{"compound": "Li3AuSe2", "space_group": "Ibam, #72", "method": "DFT-HSE06", "calculated VBM–CBM gap [eV]": 2.86}
{"compound": "CaFeGe2O6", "space_group": "P21/c", "method": "DFT-HSE06", "calculated VBM–CBM gap [eV]": 2.30}
{"compound": "TlLuP2S6", "space_group": "P21, #4", "method": "DFT-HSE06", "calculated VBM–CBM gap [eV]": 3.09}
{"compound": "LiMn(AsO4)(CO3)", "space_group": "P21, #4", "method": "DFT-HSE06", "calculated VBM–CBM gap [eV]": 3.32}
{"compound": "Sr2MgZn3", "space_group": "Imm2", "method": "DFT-r2SCAN", "calculated VBM–CBM gap [eV]": 0.00}
{"compound": "ZrAuInGa", "space_group": "Pmmm, #47", "method": "DFT-r2SCAN", "calculated VBM–CBM gap [eV]": 0.00}
{"compound": "SrCa7Mn6Ti2O23", "space_group": "P1, #1", "method": "DFT-HSE06", "calculated VBM–CBM gap [eV]": 0.00}
{"compound": "Mg2Sb", "space_group": "I4/mmm", "method": "DFT-HSE06", "calculated VBM–CBM gap [eV]": 0.00}
{"compound": "Ba2RuNbO6", "space_group": "Fm-3m", "method": "DFT-HSE06", "calculated VBM–CBM gap [eV]": 0.19}
{"compound": "AgBi2US6", "space_group": "R3, #146", "method": "DFT-HSE06", "calculated VBM–CBM gap [eV]": 2.18}
{"compound": "SrAu3Sn3", "space_group": "Pmmn, #59", "method": "DFT-r2SCAN", "calculated VBM–CBM gap [eV]": 0.00}
{"compound": "CuMnP2Se6", "space_group": "C2, #5", "method": "DFT-HSE06", "calculated VBM–CBM gap [eV]": 0.13}
{"compound": "Na2TlCl3", "space_group": "Pmc21, #26", "method": "DFT-HSE06", "calculated VBM–CBM gap [eV]": 4.09}
{"compound": "CdAl2Br6Cl2", "space_group": "P-3, #147", "method": "DFT-HSE06", "calculated VBM–CBM gap [eV]": 4.35}
{"compound": "ordered Mg0.5Cd0.5S", "space_group": "C2/m, #12", "method": "DFT-HSE06", "calculated VBM–CBM gap [eV]": 1.98}
{"compound": "Ni2H", "space_group": "P-3m1, #164", "method": "DFT-r2SCAN", "calculated VBM–CBM gap [eV]": 0.00}
{"compound": "K3TiS3", "space_group": "C2/m, #12", "method": "DFT-HSE06", "calculated VBM–CBM gap [eV]": 1.63}
{"compound": "C9H13Cl2N3O4PtS", "space_group": "P-1, #2", "method": "DFT-HSE06", "calculated VBM–CBM gap [eV]": 2.64}
{"compound": "Sc2VTe4", "space_group": "Cm, #8", "method": "DFT-HSE06", "calculated VBM–CBM gap [eV]": 0.90}
{"compound": "BaUMoO6", "space_group": "C2/c", "method": "DFT-HSE06", "calculated VBM–CBM gap [eV]": 1.80}
{"compound": "TlGa(SeO4)2", "space_group": "C2/m, #12", "method": "DFT-HSE06", "calculated VBM–CBM gap [eV]": 4.55}
{"compound": "Cs2LaNpS4", "space_group": "P-3m1, #164", "method": "r2SCAN+rVV10", "calculated VBM–CBM gap [eV]": 0.59}
{"compound": "CmTe2O5Br", "space_group": "I4/mmm, #139", "method": "DFT-HSE06", "calculated VBM–CBM gap [eV]": 3.61}
{"compound": "KNaPtP2", "space_group": "Cmcm, #63", "method": "DFT-HSE06", "calculated VBM–CBM gap [eV]": 0.79}